First-principles data

amorphous InGaZnO4 (cooled at 270 K/ps), Zn atom (bonded to 4 O; 1.94 Å from the defect) at an O vacancy (charge +2; the missing O was bonded to 2 In and 2 Zn; nearest metals Zn at 1.6 Å, Zn at 1.9 Å, In at 2.5 Å, In at 2.6 Å and Ga at 3.0 Å) | HSE06 on r²SCAN geometries (remark: such values missed their lab check; a learned potential made the glass; includes a lasting rearrangement of the glass) | ⁶⁷Zn quadrupolar coupling constant C_Q: 21.2 MHz